Computed values

Within HISS, a (100)-oriented surface of AgBiSn (space group I4mm) (slab thickness = 5.0 Å) (remark: doubtful) is found to have a density of states N(E) averaged over approximately EF ± 0.2 eV of 0.305 states/eV per atom.

A (10-10) thin film of Co5Fe6Ni (t_film ≈ 10 Å, surface ∥ parent {211}_cubic, outermost Fe → Pt) was studied in r²SCAN, where its electron work function equals 4.91 eV.

Mo4TaW3 (space group Pmmm) was studied in rev-vdW-DF2, where its density of states N(E) averaged over approximately EF ± 0.4 eV equals 0.478 states/eV per atom.

stannite Cu2GeTe4Zn was studied in PBEsol, where its V/N equals 26.6 Å3/atom.

Within PBEsol, a (11-20)-oriented surface of C2NbV2 (space group R-3m) (slab thickness = 7.5 Å) is found to have a surface energy of 3.41 J m-2.

Within PBEsol+D3(BJ), KRb3Al4As4O2 (space group P1) (remark: doubtful: it includes the strain energy of another functional's geometry) is found to have a formation energy referenced to the C2/m phases of Rb2Al2As2O and K2Al2As2O of 2.837 meV atom⁻¹.

Cd2HgMgS4 (space group P3m1) was studied in ωB97X, where its theoretical widest gap in the density of states around EF equals 6.174 eV and its theoretical electronic gap between occupied and empty levels equals 6.174 eV.

Within WC, a (110)-oriented surface of NbW3 (space group Fm-3m) (slab thickness = 4.5 Å) is found to have an electron work function of 4.25 eV.